{"formula": "MgCu2-type YFe2", "case": "-4.5% biaxial strain in the (111) plane", "xc": "GGA-PBE", "mean density of states in a window of roughly ±0.2 eV centred on EF [states/eV per atom]": 0.937, "degree of spin polarisation around EF [%]": -1.49, "maximum site-projected spin moment [μB]": 1.794, "⟨σ∥⟩ (tension positive) [GPa]": -10.04, "measured": "unstrained YFe2 (cubic, Fd-3m): ordered moment = 1.77 μB (for Fe, from net magnetization and neutron Y moment)"}